MoO₃-II in P2₁/m, #11, Bi-for-Mo substitution, 1-in-8 replacement; r²SCAN; net spin moment of the cell: 1 μB; largest spin moment on one atom: 0.883 μB
Ba₃Lu₂O₆ in I4/mmm, #139, (101) surface, t_film = 12.6 Å; HISS+SOC; ionization potential: 5.42 eV